PBEsol+U+V (each end's U and V by linear response) gives O3-lithium cobaltate (element: Li) an average voltage for full Li extraction (PBEsol+U+V) of 4.41 V. PBEsol+U+V (each end's U and V by linear response) predicts that Li2Fe2(SO4)2F3 (space group R3) (element: Li) has an average voltage for full Li extraction (PBEsol+U+V) of 4.35 V.